Calculated properties

When a surface Ti atom (bonded to H and 8 Si, and to C and Al of the adsorbate; 0.1 Å above the adsorbate-free surface's top heavy atom) beside reacted AlMe2Cl (inserted into a surface bond) on clean (001)-oriented C54 TiSi<sub>2</sub> surface (coverage 0.64 per nm²) is calculated with RPBE ΔSCF on r2SCAN+rVV10 geometries (remark: its lab check passed, but had no case like this; the thin slab distorts; the surface is metastable, as it has a lower form; other products may be lower), the Ti 2p3/2 relative binding energy (substrate line set to zero) is 0.63 eV.